{"compound": "trigonal Sc6Sn2O", "space_group": "P-3m1, No. 164", "method": "r2SCAN+rVV10", "density of states within about 0.2 eV of the Fermi energy [states/eV per atom]": 1.128}
{"compound": "orthorhombic Mn2RhB2", "space_group": "Cmmm, No. 65", "system": "+4.5% shear strain between [010] and [001]", "method": "r²SCAN", "mean NN distance [Å]": 2.044, "shortest Rh nearest-neighbour distance [Å]": 2.254, "d_max from Rh to its first coordination shell [Å]": 2.254}
{"compound": "orthorhombic Mg3HgS4", "space_group": "Cmmm, No. 65", "method": "GGA-PBEsol", "remark": "without LO-TO splitting", "highest-frequency Γ mode without LO–TO splitting [cm^-1]": 320}
{"compound": "tetragonal MoPd3Zn2", "space_group": "P4/mmm, No. 123", "method": "GGA-PBEsol", "ΔH_f [eV per atom]": -0.38}
{"compound": "tetragonal YSn2N3", "space_group": "I4/mmm, No. 139", "method": "r²SCAN", "ΔH_f [eV per atom]": -0.22}
{"compound": "rhombohedral Y2Ga2AlN5", "space_group": "R-3m, No. 166", "system": "on the lattice of Y2Sc2AlN5", "method": "r²SCAN", "remark": "without LO-TO splitting", "highest-frequency Γ mode without LO–TO splitting [cm^-1]": 629}
{"compound": "tetragonal RhZn2Al", "space_group": "I-4m2, No. 119", "method": "PET-OMat-S (machine-learned potential)", "ΔH_f [eV per atom]": -0.45}
{"compound": "tetragonal ScRhPt2", "space_group": "P4/mmm, No. 123", "system": "-1% uniaxial strain along [100]", "method": "OFR2", "atomic volume [Å3/atom]": 15.2}
{"compound": "tetragonal CaCo2Si2N", "space_group": "I4/mmm, No. 139", "method": "PBEsol+DMFT", "largest local d moment surviving at long times in the paramagnet [μB]": 0.141, "largest instantaneous d-shell moment m_inst [μB]": 1.338, "m*/m_band": 1.275}
{"compound": "hexagonal BaTe", "space_group": "P63/mmc, No. 194", "system": "at 1.5 GPa", "method": "GGA-PBEsol", "computed smallest direct gap [eV]": 1.550}
{"compound": "PdSnTe4", "space_group": "C2/m", "method": "r2SCAN+D3(BJ)", "minimum optical phonon frequency ω_min at the Γ point (imaginary modes negative) [cm^-1]": 55.10}
{"compound": "Cu2CdGeS4", "space_group": "I-42m", "method": "GGA-PBEsol", "B_0 [GPa]": 80}